| compound | space group | system | theory | remark | result |
|---|---|---|---|---|---|
| Mo2W | P-3m1 | (0001) surface plane, 13.6 Å thick | DFT (LDA) | - | density of states within about 0.2 eV of the Fermi level 0.817 states/eV per atom |
| 1T-TiSe2 | - | nanosheet, layer count 5 | r2SCAN+D3(BJ)-ATM | - | density of states within about 0.2 eV of the Fermi level 0.188 states/eV per atom |
| AlBNAs | Cm | - | DFT (LDA) | - | density of states within about 0.2 eV of the Fermi level 0.209 states/eV per atom; mean Fermi velocity 9.006 10⁵ m/s |
| B2 AlIr | - | (110) surface plane, 8.5 Å thick | DFT-PBE | - | density of states within about 0.2 eV of the Fermi level 0.408 states/eV per atom |
| corundum-type Ti2O3 | - | (0001) surface plane, 9.3 Å thick | RPBE | - | density of states within about 0.2 eV of the Fermi level 1.087 states/eV per atom |
| CuCoSi2 | - | (010) slab, ~11 Å thick, indexed on the ordered crystal's axes, outermost Cu replaced by Ag | DFT-PBE | - | density of states within about 0.2 eV of the Fermi level 0.448 states/eV per atom |
| NiSi | - | (001) film, about 11 Å thick, with Pd for the outermost Ni | DFT-PBE | - | density of states within about 0.2 eV of the Fermi level 0.336 states/eV per atom |
| TiNbC | P3m1 | (11-20) surface, 6.1 Å film | DFT (r2SCAN) | - | density of states within about 0.2 eV of the Fermi level 0.781 states/eV per atom |
| CeCu2SiGe | I4mm | (100) surface, 4.1 Å film | PBE+D3 | - | density of states within about 0.2 eV of the Fermi level 1.409 states/eV per atom; spin polarisation near the Fermi level 71.32 %; largest spin moment on one atom 0.815 μB |
| tetragonal LaC2 | I4/mmm | (110) surface, 11.0 Å film | DFT (r2SCAN) | - | density of states within about 0.2 eV of the Fermi level 0.362 states/eV per atom |
| IrRuSi2 | P4/mmm | (110) surface plane, 19.0 Å thick | DFT-PBEsol | - | density of states within about 0.2 eV of the Fermi level 0.435 states/eV per atom |
| Zr2CN | C2/m | (010) surface plane, 8.2 Å thick | DFT-PBE | - | density of states within about 0.2 eV of the Fermi level 0.312 states/eV per atom |
| AlAu2Mn | Fm-3m | - | DFT-PBE | - | density of states within about 0.2 eV of the Fermi level 0.387 states/eV per atom; mean Fermi velocity 8.177 10⁵ m/s; spin polarisation near the Fermi level -27.47 %; largest spin moment on one atom 3.930 μB |
| Ti | - | (0001) slab, roughly 14 angstroms thick | DFT-PBEsol | - | density of states within about 0.2 eV of the Fermi level 1.513 states/eV per atom |
| WPI | P63mc | nanosheet, layer count 2 | r2SCAN+rVV10 | - | density of states within about 0.2 eV of the Fermi level 0.477 states/eV per atom |
| 4H-Ag | P63/mmc | (10-10) surface, 7.6 Å film | DFT-PBEsol | doubtful | density of states within about 0.2 eV of the Fermi level 0.317 states/eV per atom |